Computed values

Fe3Ir3Mn2Pb2Ti8 (I4/mmm, #139) was studied in DFT-r2SCAN, where its theoretical band gap equals 0.00 eV.
Cs3GeTe3 (C2/c, #15) was studied in DFT-HSE06, where its theoretical band gap equals 1.92 eV.